First-principles data

Re(0001) whose terrace holds 1.0 O atoms per nm², etch step *Re + *O → ReO(g) (the Re is an adatom, and takes O from the terrace), 1.05 nm² supercell | rev-vdW-DF2//r²SCAN+rVV10 (remark: not checked against measurements; the open-shell product is less sure) | E_rxn to the isolated products: 7.23 eV | desorption energy (E_des) of the gas-phase product: 6.15 eV | energy to desorb the gaseous product from its lowest-energy adsorbed form found: 6.41 eV
bare amorphous Al2O3, reaction AlCl3* + PMe3(g) → AlCl3(PMe3)* at a top Al atom (originally bonded to 3 O), 1.11 nm² cell | RPBE//r²SCAN+rVV10 (remark: not checked against measurements; a state may be metastable; one patch of a glass that a learned potential made) | reaction energy of ligand uptake: -0.21 eV